DFT results

FePd15Se32 [P-1] / r2SCAN / volume per atom 21 A^3/atom
In4SnTe7 [Pmn21] / r²SCAN+rVV10 / volume per atom 38 A^3/atom
CdMoN2 [P63mc] / r²SCAN+rVV10 / volume per atom 12 A^3/atom
Sc2CuSi [P21/m] / r2SCAN / volume per atom 18 A^3/atom